Calculated properties

Crystal, Case, Functional, Remark, Result
amorphous InGaZnO4 of low density (5.24 g/cm³), "O atom (of a hydroxyl; neighbours Zn at 2.12 Å (which has 4 O), In at 2.29 Å (5 O), In at 2.60 Å (6 O); H at 0.986 Å; 0.99 Å from the defect) at interstitial H (charge +1; as a hydroxyl; nearest metals Zn at 2.6 Å, Zn at 2.6 Å, In at 2.8 Å, In at 2.9 Å and Ga at 3.2 Å), 1 eV broadening, energy scale calibrated to ZnO's measured peak", LAK with a full core hole on r²SCAN geometries, not checked against measurements; a learned potential made the glass, "σ_peak (O K-edge absorption, 1st of 2 peaks) 1.04 Mb; X-ray absorption cross-section σ at the 2nd of 2 O K-edge peaks 1.18 Mb"
amorphous Ga-Zn oxide (Ga:Zn = 1:5), "O atom (neighbours Ga at 1.83 Å (which has 4 O), Zn at 1.96 Å (4 O), Zn at 1.99 Å (4 O), Zn at 2.44 Å (5 O)), defect-free, quenched sample 7, 1 eV broadening, energy scale calibrated to ZnO's measured peak", LAK with a full core hole on r²SCAN geometries, not checked against measurements; a learned potential made the glass, "σ_peak (O K-edge absorption, 1st of 3 peaks) 0.94 Mb; X-ray absorption cross-section σ at the 2nd of 3 O K-edge peaks 0.80 Mb; O K-edge absorption cross section at the 3rd of 3 peaks 0.48 Mb"
amorphous Ga-Zn mixed oxide with a molar Ga-to-Zn ratio of 1:1, "O atom (of a hydroxyl; neighbours Ga at 1.85 Å (which has 4 O), Ga at 1.88 Å (4 O); H at 1.028 Å; 1.03 Å from the defect) at interstitial H (charge +1; as a hydroxyl; nearest metals Ga at 2.4 Å, Ga at 2.5 Å, Ga at 2.5 Å, Zn at 2.6 Å and Zn at 2.7 Å), broadened by 1 eV, energy scale aligned to the experimental peak of ZnO", LAK with a full core hole on r²SCAN geometries, not checked against measurements; a learned potential made the glass, "σ_peak (O K-edge absorption, 1st of 2 peaks) 1.07 Mb; X-ray absorption cross-section σ at the 2nd of 2 O K-edge peaks 1.56 Mb"
amorphous In-Ga mixed oxide with a molar In-to-Ga ratio of 1:1, "O atom (neighbours Ga at 1.92 Å (which has 5 O), In at 2.08 Å (5 O), In at 2.10 Å (5 O)), defect-free quenched configuration #6, spectral broadening 1 eV, measured ZnO peak used as the energy calibration standard", r²SCAN with a full core hole, not checked against measurements; a learned potential made the glass, "σ_peak (O K-edge absorption, 1st of 3 peaks) 0.86 Mb; X-ray absorption cross-section σ at the 2nd of 3 O K-edge peaks 1.03 Mb; O K-edge absorption cross section at the 3rd of 3 peaks 0.46 Mb"
"amorphous mixed oxide of indium, gallium and zinc in the atomic proportions 2:1:1", "O atom (neighbours Ga at 1.88 Å (which has 4 O), In at 2.12 Å (5 O), In at 2.24 Å (6 O), In at 2.65 Å (6 O)), defect-free quenched configuration #6, spectral broadening 1 eV, measured ZnO peak used as the energy calibration standard", LAK with a full core hole on r²SCAN geometries, not checked against measurements; a learned potential made the glass, "σ_peak (O K-edge absorption, 1st of 4 peaks) 1.03 Mb; X-ray absorption cross-section σ at the 2nd of 4 O K-edge peaks 0.91 Mb; O K-edge absorption cross section at the 3rd of 4 peaks 0.34 Mb; σ_abs at the 4th of 4 O K-edge maxima 0.42 Mb"
amorphous In-Ga mixed oxide with a molar In-to-Ga ratio of 1:2, "O atom (neighbours Ga at 1.86 Å (which has 4 O), Ga at 1.89 Å (5 O), In at 2.10 Å (5 O); 2.72 Å from the defect) at an O vacancy (charge 0; the missing O was bonded to 2 Ga; nearest metals Ga at 1.6 Å, Ga at 1.7 Å, Ga at 2.6 Å, In at 3.3 Å and In at 3.5 Å), broadened by 1 eV, energy scale aligned to the experimental peak of ZnO", LAK with a full core hole on r²SCAN geometries, not checked against measurements; a learned potential made the glass, "σ_peak (O K-edge absorption, 1st of 3 peaks) 1.22 Mb; X-ray absorption cross-section σ at the 2nd of 3 O K-edge peaks 0.63 Mb; O K-edge absorption cross section at the 3rd of 3 peaks 0.44 Mb"
amorphous In-Ga-Zn oxide (In:Ga:Zn = 3:2:1), "O atom (neighbours Ga at 1.86 Å (which has 4 O), Ga at 2.02 Å (5 O), In at 2.12 Å (6 O), In at 2.18 Å (6 O)), defect-free, quenched sample 5, 1 eV broadening, energy scale calibrated to ZnO's measured peak", LAK with a full core hole on r²SCAN geometries, not checked against measurements; a learned potential made the glass, "σ_peak (O K-edge absorption, 1st of 2 peaks) 1.21 Mb; X-ray absorption cross-section σ at the 2nd of 2 O K-edge peaks 0.73 Mb"
"amorphous mixed oxide of indium, gallium and zinc in the atomic proportions 1:2:1", "O atom (neighbours Ga at 1.84 Å (which has 4 O), Ga at 1.90 Å (5 O), In at 2.39 Å (5 O)), defect-free quenched configuration #6, spectral broadening 1 eV, measured ZnO peak used as the energy calibration standard", LAK with a full core hole on r²SCAN geometries, not checked against measurements; a learned potential made the glass, "σ_peak (O K-edge absorption, 1st of 2 peaks) 1.06 Mb; X-ray absorption cross-section σ at the 2nd of 2 O K-edge peaks 0.41 Mb"